Calculated properties

Compound & Symmetry & System & Method & Remark & Result \\
\hline
Nb2TiTa2C5 & R3m & at 8 GPa & TASK & - & electronic DOS in a window of about ±0.2 eV centered on the Fermi energy 0.272 states/eV per atom \\
V3Al & P63/mmc & - & vdW-DF-cx & - & electronic DOS in a window of about ±0.2 eV centered on the Fermi energy 1.549 states/eV per atom \\
AuGaSTe & P3m1 & on the lattice of InGaSTe & r²SCAN+D3(BJ) & - & electronic DOS in a window of about ±0.2 eV centered on the Fermi energy 0.362 states/eV per atom \\
Sc2TiCu intermetallic & P4/mmm & -0.5% strain applied along the [001] axis & LDA & - & electronic DOS in a window of about ±0.2 eV centered on the Fermi energy 1.178 states/eV per atom; mean Fermi speed 2.400 10⁵ m/s \\
LiHgBi intermetallic & Cmcm & - & rev-vdW-DF2 & - & electronic DOS in a window of about ±0.2 eV centered on the Fermi energy 0.444 states/eV per atom \\
Sc4CoZnAlGa & R3m & - & PBEsol & - & electronic DOS in a window of about ±0.2 eV centered on the Fermi energy 0.536 states/eV per atom; spin polarization P close to the Fermi level 9.78 %; maximum spin magnetic moment on a single atom 0.860 μ_B \\
RuNi2Ga intermetallic & P4/mmm & lattice fixed to that of FeNi2Ga & HISS & - & electronic DOS in a window of about ±0.2 eV centered on the Fermi energy 0.252 states/eV per atom; spin polarization P close to the Fermi level -31.80 % \\
CaMgCu2As2 (calcium magnesium copper arsenide) & P-3m1 & lattice fixed to that of CaMgCu2P2 & HSE06 & - & electronic DOS in a window of about ±0.2 eV centered on the Fermi energy 0.026 states/eV per atom \\
Cr5Al2CN2 & R-3m & on the lattice of Ti5Al2CN2 & HSE06 & - & electronic DOS in a window of about ±0.2 eV centered on the Fermi energy 0.334 states/eV per atom; spin polarization P close to the Fermi level 37.37 %; maximum spin magnetic moment on a single atom 2.946 μ_B \\
NiCuAl2 & P4/mmm & - & optB88-vdW & - & electronic DOS in a window of about ±0.2 eV centered on the Fermi energy 0.235 states/eV per atom; mean Fermi speed 9.164 10⁵ m/s \\
TiCo5 intermetallic & F-43m & - & LDA & - & electronic DOS in a window of about ±0.2 eV centered on the Fermi energy 1.390 states/eV per atom; spin polarization P close to the Fermi level -60.90 %; maximum spin magnetic moment on a single atom 1.625 μ_B; MAE per atom (> 0 for easy axis) 0.000 meV per atom; magnetocrystalline anisotropy constant K (K > 0 for an easy axis) 0.000 MJ/m³; local orbital moment on the most magnetic species 0.060 μ_B \\
WRu2Co & Pmm2 & on the lattice of NbRu2Co & r²SCAN & - & electronic DOS in a window of about ±0.2 eV centered on the Fermi energy 0.787 states/eV per atom \\
Ni2AuSn intermetallic & F-43m & lattice fixed to that of Ni2CuSn & LAK & - & electronic DOS in a window of about ±0.2 eV centered on the Fermi energy 0.480 states/eV per atom; mean Fermi speed 7.179 10⁵ m/s; maximum spin magnetic moment on a single atom 0.000 μ_B \\
CoIr2Pd3 intermetallic & R32 & lattice fixed to that of CoNi2Pd3 & PBEsol & - & electronic DOS in a window of about ±0.2 eV centered on the Fermi energy 1.381 states/eV per atom; spin polarization P close to the Fermi level -8.80 %; maximum spin magnetic moment on a single atom 1.604 μ_B \\
YScAu2Sn2 & P3m1 & - & PBEsol & doubtful: the average over energy may be far from the value at the Fermi level itself, and can even change the other way & electronic DOS in a window of about ±0.2 eV centered on the Fermi energy 0.222 states/eV per atom \\
La6GaPb2 intermetallic & Amm2 & - & HSE06 & - & electronic DOS in a window of about ±0.2 eV centered on the Fermi energy 0.840 states/eV per atom \\